First-principles data

Be2Zn5Hg3Te10 (space group Pm) by WC (remark: doubtful: it includes the strain energy of another functional's geometry) => enthalpy of mixing ΔH_mix from the R3m end members BeZn4Te5 and BeHg4Te5 6.846 meV atom⁻¹